At the r²SCAN level, CaMn2Co5 (R3m) shows a density of 5.95 g/cm3, an E_hull (compound itself excluded from the hull) of 67 meV per atom, a cohesive energy (E_coh) of 4.07 eV per atom and a total DOS at the Fermi energy of 0.40 per eV per atom.
According to r²SCAN, Li2PtH6 (Fm-3m) has a formation energy of -0.4 eV per atom.
At the r²SCAN level, SrScAlTiO6 (R3) shows a total magnetic moment per atom of 0.0 Bohr magnetons per atom.
According to r²SCAN, HfWO4 (P21/c) has a formation energy of -2.8 eV per atom.
At the r²SCAN level, La7V8O24 (P1) (remark: the magnetic order is undecided) shows a total magnetic moment per atom of 0.1 Bohr magnetons per atom.
At the a learned potential, Reuss's bound at 300 K, on a structure that the potential relaxed and DFT didn't level, ZrNb2O6 (P21/c) shows a K_R (300 K, MLIP) of 232.5 GPa.
According to PBEsol+DMFT at 600 K with a fixed double counting, TcMn2B (I-4) (double counting: fixed, bands: pbesol, kelvin: 600) has a smaller of the magnetic-ion shares of the valence and conduction band edge states in DMFT, taken as 0 when no gap exists or a wide band sets it of 0.00 %.
According to r²SCAN, the (0001) surface of Rb2BaTe2O8 (R-3m) has a surface energy per unit area of 0.2 J/m².